{"formula": "NaTlS", "sg": "R-3m", "xc": "r2SCAN+rVV10", "formation energy [eV/atom]": -0.81}